Calculated properties

[HSE] aluminium nitride (AlN), Sc-N pair (Sc_{Al}–N_{i}), charge +2, spin 1/2, about Cs symmetry, nucleus: Al with 4 N at 1.86 to 1.92 Å, 3.37 Å from the atom with the most spin, mean of 2 alike (remark: the isotropic part lacks core polarization): isotropic component of the aluminum-27 hyperfine interaction = 2.30 MHz, ²⁷Al anisotropic hyperfine constant b (A∥ = a + 2b) = 0.37 MHz
[r2SCAN+rVV10] a shorted capacitor of polar (Pca21) Hf0.5Zr0.5O2 (111) between Ru(0001) electrodes, 6 cation planes thick, ordered alloy, hcp Ru strained to fit the film, abrupt single-domain model, polarization counted from cubic fluorite, with Mo in place of all the outermost cations and 1 O added for each outermost cation at its top interface, polarized toward the top interface (remark: not checked against measurements; the film became distorted at an interface): film-center-to-bulk ratio of out-of-plane polarization = 132 %
[TASK on r2SCAN geometries] O-doped Si (Fd-3m, 3.9×10²⁰ cm⁻³, 0.781 at.% substitutional O), periodically arranged neutral dopants, cell fixed to the undoped r2SCAN one, site point group mm2, spin-orbit interaction omitted (remark: not checked against measurements): conduction-band velocity normalised to the undoped value, after correction for supercell folding, at the energy to which one electron per dopant would fill the band = 0.98, Bloch spectral weight of the unfolded CB where E_F would lie if each dopant donated one electron = 92 %, O character of the CB (at E_F for 1 e⁻ per dopant) = 0.5 %, projected weight of the undoped conduction band on the atom to be replaced, at the level one electron per dopant would reach = 0.8 %
[PBEsol ΔSCF on r2SCAN+rVV10 geometries] pristine Co(0001), Mo atom (in Cl2Mo; bonded to 2 Cl, and to 4 Co of the surface) of the adsorbed product of the step MoCl3* → MoCl2* + Cl* (earlier: MoCl5 dissociates at its bond to Cl, then the fragment gives Cl to the face), areal coverage of 1.19 per square nanometer (remark: its lab check passed, but had no case like this; its calibration, in a metal, may not carry over; the product may have lower forms; about the mean of a spin-split line; less sure for a transition metal in a compound): binding energy of the Mo 3d5/2 photoemission line (zero at the Fermi level, calibrated using one measured line) = 228.12 eV